DFT results

tetragonal Nb$_2$IrRh [P4/mmm] by DFT-HSE06 → density of states within about 0.2 eV of the Fermi energy 0.680 states/eV per atom, Fermi velocity averaged over the Fermi surface 6.045 10⁵ m/s